compound	space group	functional	result
Sc3VO	P4/mmm	r²SCAN	elastic tensor component C11 141 GPa; elastic tensor component C12 55.8 GPa; elastic tensor component C13 72.1 GPa; elastic tensor component C33 208 GPa; elastic tensor component C44 66.5 GPa; elastic tensor component C66 67.4 GPa
Ga2SeO6	P42/mnm	r²SCAN	oxygen 2p occupation number per atom 4.8; occupied O 2p band center relative to the valence band maximum -3.17 eV